compound; space group; case; functional; energy in PBEsol above the mixture of its competing phases [meV per atom]
Co3Si5P; P-3m1, no. 164; compare: mixture; PBEsol against the same mixture relaxed again; 36